First-principles data

Task: estimate the PBE+D3 result for the PbSb2O6-type calcium metaantimonate(11-20) surface (d_slab = 7.9 Å) (remark: doubtful: it includes the strain energy of another functional's geometry).
Answer: γ_surf 1.5 J m⁻²

Q: What does PBE+D3(BJ) give for the In3AlGa2P3As3(10-10) surface (P31m, No. 157) (d_slab = 12.3 Å)?
A: The γ_surf is 0.6 J m⁻².

Q: What does vdW-DF-cx give for the FeNiB(010) surface (Ima2, No. 46) (d_slab = 5.0 Å) (remark: doubtful: it includes the strain energy of another functional's geometry)?
A: The γ_surf is 3.5 J m⁻².

Task: estimate the rSCAN result for the CaBi2(001) surface (Cmcm, No. 63) (d_slab = 9.0 Å) (remark: doubtful: it includes the strain energy of another functional's geometry).
Answer: γ_surf 0.5 J m⁻²

Task: estimate the optB88-vdW result for the (100) surface of In5P4Sb (I-4m2) (6.4 Å film) (remark: doubtful: it includes the strain energy of another functional's geometry).
Answer: γ_surf 0.7 J m⁻²

Task: estimate the DFT (r2SCAN) result for the TaWMo(100) surface (Fmm2, No. 42) (d_slab = 7.9 Å) (remark: doubtful: it includes the strain energy of another functional's geometry).
Answer: γ_surf 3.7 J m⁻²

Q: What does DFT (PBE) give for the (11-20) surface of AgAl3 (P-6m2) (13.0 Å film) (remark: doubtful: it includes the strain energy of another functional's geometry)?
A: The γ_surf is 0.9 J m⁻².

Q: What does DFT (LDA) give for the InGa5As6(010) surface (Cm, No. 8) (d_slab = 18.6 Å) (remark: doubtful: it includes the strain energy of another functional's geometry)?
A: The γ_surf is 0.8 J m⁻².

Task: estimate the vdW-DF-C09 result for the MgCdZnO3(11-20) surface (P3m1, No. 156) (d_slab = 5.0 Å) (remark: doubtful: it includes the strain energy of another functional's geometry).
Answer: γ_surf 1.3 J m⁻²

Q: What does PET-OMAD-S (machine-learned potential) give for the LuYPCl(11-20) surface (R3m, No. 160) (d_slab = 7.8 Å)?
A: The γ_surf is 0.9 J m⁻².

Q: What does DFT (PBEsol) give for the In2GaAl2Sb5(100) surface (Imm2, No. 44) (d_slab = 4.5 Å) (remark: doubtful: it includes the strain energy of another functional's geometry)?
A: The γ_surf is 0.5 J m⁻².

Q: What does DFT (PBE) give for the (100) surface of HfO2 (P42/nmc) (5.3 Å film) (remark: doubtful: it includes the strain energy of another functional's geometry)?
A: The γ_surf is 1.7 J m⁻².

Q: What does PET-OMAD-S (machine-learned potential) give for the ZrW2TiC4(010) surface (C2/m, No. 12) (d_slab = 6.2 Å)?
A: The γ_surf is 3.2 J m⁻².

Q: What does vdW-DF-cx give for the SnSi2(110) surface (I4/mmm, No. 139) (d_slab = 7.1 Å)?
A: The γ_surf is 0.9 J m⁻².

Task: estimate the DFT (PBEsol) result for the InGa2AlSb4(11-20) surface (R3m, No. 160) (d_slab = 11.0 Å).
Answer: γ_surf 0.5 J m⁻²

Q: What does PET-OMat-S (machine-learned potential) give for the (110) surface of CaB6 (Pm-3m) (14.7 Å film)?
A: The γ_surf is 2.8 J m⁻².